Computed values

At the DFT (LDA) level, Al2SeSi [#122] (remark: without LO-TO splitting) shows a maximum zone-center phonon frequency (no LO-TO splitting) of 473 cm-1.